| Crystal | Space group | Case | Method | Remark | Result |
|---|---|---|---|---|---|
| anatase TiO2 | No. 141 | Cu atom occupying a Ti lattice site, spin magnetic moments of 2 and 1 μB in charge states -1 and -2, respectively | DD-r2SCAN + one-dimensional multiphonon theory with HSE06 coupling | the carrier changes its orbital on the way; the host also self-traps holes; from an extrapolated curve; other routes probably dominate; such values missed their lab check badly, and real capture can be far faster | direct multiphonon capture cross-section at 300 K (hole capture at charge -2) 3.3e-20 cm² |
| (111) face of silicon with one OH grafted onto each outermost silicon atom | - | band of the O-H stretch of OH bonded to Si (5 modes per cell) at the reacting site before the step O-H* + SiMe3(NMe2) → O-SiMe3* + HNMe2, computational cell 1.2 nm² in area | rev-vdW-DF2 | an idealized termination | harmonic wavenumber (intensity-weighted mean) 3633 cm-1 |
| amorphous In-Ga-Zn oxide (In:Ga:Zn = 2:1:3) | - | O atom (bonded to 2 In, 1 Ga and 1 Zn; 2.73 Å from the defect) at an O vacancy holding one H (charge +1; as H on metal; the missing O was bonded to 4 In; nearest metals In at 2.1 Å, In at 2.2 Å, In at 2.4 Å, In at 2.7 Å and Zn at 3.0 Å) | HSE06 on r2SCAN geometries | such values missed their lab check; a learned potential made the glass | quadrupole coupling C_Q of ¹⁷O 2.91 MHz |
| InAl3P4 | P-43m | Li on Al's site, an ordered alloy | DFT-HSE06 | - | emission width at 300 K (electron capture at charge -1) 0.33 eV |
| reaction Ru(EtCp)2* → Ru(cyclo[C(CHCH3)CHCHCHCH])(EtCp)* + H* on Al-terminated RuAl(100) precovered with 1.9 (EtCp) per nm² | - | slab area 1.61 × 10⁻¹⁴ cm² per cell | harmonic transition-state theory on RPBE//rev-vdW-DF2 | the layer has a lower arrangement that the search missed; the layer rearranges into a higher form than its reference, and a lower one may exist; the search may have missed a lower arrangement of the layer; may be too fast, as any rise to the separated fragments isn't counted; the reactant is unbound in this method, so this means little | log10 of the forward rate constant in s⁻¹ (200 °C) -14.0; log10 of the forward rate constant in s⁻¹ (300 °C) -9.4; log10 of the forward rate constant in s⁻¹ (400 °C) -6.2 |
| non-crystalline In–Ga–Zn oxide with [In]:[Ga]:[Zn] = 1:2:1 | - | 18 In atoms, no defects, quench #7 | DFT-r2SCAN | such values missed their lab check, which had only other elements; a learned potential made the glass | mean size of the quadrupole coupling C_Q of ¹¹⁵In (over all) 195 MHz; mean size of the quadrupole coupling C_Q of ¹¹⁵In (over the 6 bonded to 5 O) 205 MHz; mean size of the quadrupole coupling C_Q of ¹¹⁵In (over the 11 bonded to 6 O) 194 MHz |
| perovskite-phase KTaO3 | - | -2% biaxially strained (110) film, Amm2 structure | DFT-PBEsol | not checked against measurements | strain energy relative to the stress-free cell 67.9 meV per formula unit; mean in-plane stress (positive if tensile) -8.8 GPa |
| one Ar atom on free-standing monolayer 1H-MoS2 with one Mo vacancy | - | at the transition state for permeation | r2SCAN+rVV10 | - | widening of the opening (mean in-plane move of the nearest S atoms away from the guest) 0.40 Å |
| Mo | No. 229 | ordered alloy with Li substituting for 1 of 16 Mo atoms, Mo15Li (Pm-3m), neutral cell, [100] uniaxial tension with lateral and shear stresses relaxed | DFT-PBEsol | not checked against measurements; earlier instabilities weren't tested | ideal tensile strength (first peak of the true stress) 26.1 GPa; engineering tensile strain at the peak stress 12.5 %; change in the ideal tensile strength from the pure host's -13.3 % |
| protonolysis reaction Al(CH3)2(OH)(g) + H2O(g) → Al(CH3)(OH)2(g) + CH4(g) | - | - | CCSD(T)//ωB97X-D3(BJ) | the same calculation in ωB97M-V missed its lab check on activation energies | activation enthalpy at 298 K (from separated reactants, singlet path) -5.3 kJ/mol |
| Ta_2 on W(110)-(2×1)-O (0.5 ML, threefold hollow sites) | - | most stable isomer identified, with any surface reaction | r2SCAN+rVV10 | it reacts with the surface, and a lower structure may well be missing | shortest Ta-Ta distance within the cluster 2.81 Å; shortest distance to a surface O atom 1.87 Å; net Bader charge on the cluster 2.63 e; net Hirshfeld spin moment on the cluster 0.0 μB; adhesion energy against the free cluster frozen in this shape (positive if bound) 13.71 eV |
| Zn2SnO4 | P4122 | interstitial As | DD-RSH-CAM | - | distance from the As atom to its nearest neighbour, O (charge +3) 1.72 Å; distance from the As atom to its nearest neighbour, O (charge +1) 1.81 Å |
| ligand redistribution SnH2Cl2(g) + SiH4(g) → SnH3Cl(g) + SiH3Cl(g) | - | - | CCSD(T)//ωB97X-D3(BJ) | not checked against measurements | reaction enthalpy at 298 K -0.3 kJ/mol |
| COH(ads) → CO(ads) + H(ads) on Al-terminated NiAl(100) | - | - | harmonic transition-state theory on RPBE//rev-vdW-DF2 | only an estimate, as no saddle converged | log10 of the forward rate constant in s⁻¹ (200 °C) 2.4; log10 of the forward rate constant in s⁻¹ (300 °C) 4.0; log10 of the forward rate constant in s⁻¹ (400 °C) 5.2; log10 of the backward rate constant in s⁻¹ (300 °C, per site at unit coverages) -4.1 |
| TaN(100) (cubic, clean, distorted) | - | C atom (bonded to 3 H and Al, and to Ta of the surface) of intact adsorbed AlMe2Cl, adsorption density 0.65 nm⁻² | r2SCAN on r2SCAN+rVV10 geometries | the thin slab distorts; the surface is metastable, as it has a lower form | Bader charge of C (ground state) -0.76 e; Bader charge of C (with the core hole, counting its charge) -1.42 e; adsorbate's gain of Bader electrons with the core hole (which overstates the charge transfer) 0.35 |
| H_i near the interfaces of Hf0.5Zr0.5O2 with a SiO2 interlayer on Si(001) | - | 6.5 Å into the Si from interface 1, the upper (001) face of Si against SiO2, bonded to 2 Si at charge +1, bonded to 1 Si at charge -1, Fermi level at the VBM of Si, against H2 molecules | DFT-HSE06 | one site in one model; its depth differs with its charge; not checked against measurements | formation energy (charge -1) 2.41 eV |
| gas-phase oxygen transfer Ir(acac)(cod) + N2O → IrO(acac)(cod) + N2 | - | acac: acetylacetonate, cod: 1,5-cyclooctadiene | PBE0-D3(BJ)//ωB97X-D3(BJ) | the same calculation in ωB97M-V missed its lab check on activation energies; strong spin-orbit coupling is left out; a far lower saddle may exist | activation enthalpy at 298 K (from separated reactants, triplet path) 163.4 kJ/mol |
| the transition state of the gas-phase ligand exchange Mo(CH3)3Cl2 + Al(CH3)3 → Mo(CH3)4Cl + Al(CH3)2Cl | - | doublet path | ωB97X-D3(BJ) | - | Mo-Cl distance (breaking bond) 2.40 Å; Mo-Cl Mayer bond order (breaking bond) 0.79; Al-C distance (breaking bond) 1.99 Å; Al-C Mayer bond order (breaking bond) 0.95; Mo-C distance (forming bond) 3.16 Å; Mo-C Mayer bond order (forming bond) 0.12 |
| aqueous half-reaction [GeF(OH)3(H2O)] + 2 H⁺ + 2 e⁻ ⇌ [GeF(OH)(H2O)2] + H2O | - | - | r2SCAN-D4/SMD//B3LYP-D4 with no outer waters | the same calculation in ωB97M-V/SMD missed its lab check; the method's mean absolute error on like measurements is 0.26 V | standard reduction potential vs SHE -0.34 V |
| bare (100) surface of MgO | - | etch step *MgCl + HCl(g) → *MgCl-Cl + H (on 1 O) (HCl splitting its H-Cl bond; once the site has reacted with 1 HCl), simulation box with 1.41 nm² in-plane area | rev-vdW-DF2//r2SCAN+rVV10 | not checked against measurements; other bonds change too | reaction energy (from the separated reactants to the product) -0.81 eV |
| Ru | No. 225 | pulled along [100] under a steady isostatic pressure of 8 GPa, otherwise free to deform, stress and strain zeroed after pressurization | DFT-r2SCAN | - | transverse strain (along [010], at 1% tensile strain) -0.3 %; transverse strain (along [010], at 2.5% tensile strain) -0.8 %; transverse strain (along [010], at 5% tensile strain) -1.5 %; transverse strain (along [010], at 7.5% tensile strain) -2.1 % |
| amorphous indium gallium oxide with an atomic In:Ga ratio of 2:1 | - | O atom (neighbours In at 2.07 Å (which has 5 O), In at 2.11 Å (7 O), In at 2.27 Å (7 O), In at 2.42 Å (6 O)), no defects, quench #5, broadening = 1 eV, energy calibrated to expt. ZnO peak | r2SCAN with a full core hole | such values missed their lab check; a learned potential made the glass | onset of the O K-edge absorption (where the cross-section reaches 0.25 Mb) 531.22 eV; centroid of the O K-edge absorption (over 528 to 548 eV) 538.57 eV; peak energy of the O K-edge absorption (1st of 4 peaks) 533.1 eV; peak energy of the O K-edge absorption (2nd of 4 peaks) 536.7 eV; peak energy of the O K-edge absorption (3rd of 4 peaks) 538.5 eV; peak energy of the O K-edge absorption (4th of 4 peaks) 544.6 eV |
| Sb in place of one Si atom 5.0 Å below the Ni/Si-terminated NiSi(010) surface | - | axes b < a < c | RPBE on rescaled rev-vdW-DF2 geometries | the same calculation in rev-vdW-DF2 missed its lab check on pure metals | substitution energy (Sb taken from gaseous SbH3 minus 3/2 H2, Si returned to solid Si) 0.55 eV |
| bare In0.5Ga0.5As(110) surface | - | C atom (bonded to H and 2 C; one of 5 alike) of intact adsorbed aniline, adsorption density 0.69 nm⁻² | r2SCAN+rVV10 | the alloy is an ordered stand-in | bond length C-H 1.09 Å; shortest bond length C-C 1.39 Å; longest bond length C-C 1.40 Å; height above the adsorbate-free surface's top heavy atom 1.7 Å |